HfZrO4 (space group Pc), Ta on Hf's site next to a vacancy of O, polar orthorhombic phase, Hf and Zr in alternate (001) planes, charge -1, on the O site with 2 Hf at 2.12 to 2.24 Å and 2 Zr at 2.15 to 2.26 Å, atom: Ta with 6 O at 1.96 to 2.63 Å, part of the defect
functional: HSE06 ΔSCF on r2SCAN geometries
remark: such values missed their lab check, which had only other elements; the frozen core may make Ta's shifts 10 to 20% too large
Ta 4f core-level shift with respect to Ta_Hf in the +1 charge state: -3.36 eV

TaN(001)/a-HfO2/TaN(001) MIM structure with 4.8 added oxygen atoms per nm², Ta atom (bonded to 4 N at 2.10 to 2.28 Å and 1 O at 2.16 Å; 2.3 Å from the defect's centre; in the electrode's outer plane) at an N vacancy (0.3 Å outside the electrode's outer plane) in a stack
functional: r2SCAN ΔSCF
remark: atoms' shifts narrowly missed their lab check; one small model of the interface; the stack has a lower, rebuilt form; includes a wider rearrangement of the stack; atoms move off their sites
change in the same atom's Ta 4f binding energy on introducing the defect: -0.66 eV